Computed values

Crystal & Case & Theory & Remark & ΔBE(Ru 3d5/2) vs. the substrate peak [eV] \\
\hline
bare RuAl(110) & surface Ru atom (bonded to H, 6 Al and 4 Ru; level with the adsorbate-free surface's top heavy atom; one of 2 alike) beside reacted SiH3(NMe2) (split into C2H7NSi (on Al and Ru) and 2 × H (on Ru)), coverage 1.00 per nm² & PBEsol ΔSCF on r2SCAN+rVV10 geometries & its lab check passed, but had no case like this; other products may be lower & -0.03 \\